r2SCAN ΔSCF on r2SCAN+rVV10 geometries gives a Cl atom (bonded to Ti, and to Al of the surface; one of 4 alike) of intact adsorbed TiCl4 on bare NiAl(110) surface (coverage 1.08 per nm²) (remark: its lab check passed, but had no case like this) a Cl 2p3/2 binding energy (referenced to the Fermi level, calibrated to one measured line) of 198.75 eV.